Calculated properties

Ta4WMoPt2 (Amm2) by vdW-DF3-opt1 (remark: doubtful: it includes the strain energy of another functional's geometry) → enthalpy of formation -0.31 eV per atom
PtIrNi2Si2 (P3m1, #156) by AM05 (remark: doubtful: it relaxed to a cell whose proportions differ from the given one's by over 8%) → enthalpy of formation -0.55 eV per atom
AlB3P2As2 (Cmm2, #35) by PET-MAD-S 1.6 (machine-learned potential) → enthalpy of formation -0.13 eV per atom
BiHAt2 (P6_3/mmc, #194) by HSE06+D3(BJ) (remark: doubtful: it includes the strain energy of another functional's geometry) → enthalpy of formation -0.19 eV per atom
LuSc2S4 (C2/m, #12) by BEEF-vdW (remark: doubtful: it includes the strain energy of another functional's geometry) → enthalpy of formation -2.03 eV per atom
BeZnS2 (Pmc2_1, #26) by LDA (remark: doubtful: it includes the strain energy of another functional's geometry) → enthalpy of formation -1.02 eV per atom
SrZn3S4 (P4/mmm, #123) by PET-OMAD-S (machine-learned potential) → enthalpy of formation -0.82 eV per atom
Mg2ZrO4 (Pbam, #55) by PBEsol → enthalpy of formation -2.98 eV per atom
VNi5 (P4/mmm, #123) by TM → enthalpy of formation -0.06 eV per atom
Mg3AgAl3Ge2 (P-62m, #189) by optB88-vdW (remark: doubtful: it includes the strain energy of another functional's geometry) → enthalpy of formation -0.16 eV per atom
In3Ga2AsSb4 (R3m) by WC (remark: doubtful: it includes the strain energy of another functional's geometry) → enthalpy of formation -0.10 eV per atom
PdSnS4 (C2/m, #12) by LDA → enthalpy of formation -0.60 eV per atom
ordered K0.5Na0.5AuTe (P-3m1, #164) by r2SCAN+rVV10 (remark: doubtful: it includes the strain energy of another functional's geometry) → enthalpy of formation -0.67 eV per atom
ScAs3Se4Te2 (Cm, #8) by rVV10 → enthalpy of formation -0.41 eV per atom
CaZnAgIn (F-43m, #216) by r2SCAN+SOC → enthalpy of formation -0.29 eV per atom
ordered Ga0.5Al0.5N (P2/m, #10) by PET-MAD-S 1.6 (machine-learned potential) → enthalpy of formation -0.83 eV per atom
Ag2CuSiSSe3 (Cm, #8) by PET-OMat-S (machine-learned potential) → enthalpy of formation -0.26 eV per atom
Cs2Ag2HfS4 (C222, #21) by HSE06 → enthalpy of formation -1.19 eV per atom
FrLiMgTeSe (C222_1, #20) by PBEsol → enthalpy of formation -1.15 eV per atom
SnPtMo2S8 (P-6m2, #187) by LDA (remark: doubtful: it includes the strain energy of another functional's geometry) → enthalpy of formation -0.54 eV per atom
ordered Zn0.5Hg0.5Se (Cm, #8) by optB86b-vdW → enthalpy of formation -0.39 eV per atom
NaK2Br3 (I4/mmm, #139) by BLYP+SOC (remark: doubtful: it includes the strain energy of another functional's geometry) → enthalpy of formation -1.79 eV per atom
SrMgZn2Ga (Imm2, #44) by r2SCAN+SOC → enthalpy of formation -0.29 eV per atom
ordered Hg0.6Zn0.4Te (I-4m2, #119) by HSE06 → enthalpy of formation -0.41 eV per atom
ordered RbKAgAs0.5P0.5 (Pm, #6) by LDA → enthalpy of formation -0.38 eV per atom
NiCuIn (F-43m, #216) by optB88-vdW → enthalpy of formation 0.22 eV per atom
La5NaS8 (I-4) by SCAN (remark: doubtful: it includes the strain energy of another functional's geometry) → enthalpy of formation -2.44 eV per atom
W2CSi (Imm2, #44) by PET-MAD-S 1.6 (machine-learned potential) → enthalpy of formation 0.26 eV per atom
ordered Sn0.5Si0.5S2 (I-4, #82) by PBEsol → enthalpy of formation -0.51 eV per atom
Ag8Te3Se (P1) by PBEsol → enthalpy of formation -0.02 eV per atom
Zn2SiS4 (Fd-3m, #227) by AM05 (remark: doubtful: it includes the strain energy of another functional's geometry) → enthalpy of formation -0.46 eV per atom
HfW2O8 (C2/m, #12) by rVV10 → enthalpy of formation -2.65 eV per atom